Calculated properties

| Crystal | Symmetry | Theory | Remark | Hole effective mass (harmonic mean over directions) [m_0] |
|---|---|---|---|---|
| ordered Cs0.5Rb1.5AuBi | Pm | r²SCAN | doubtful | 1.522 |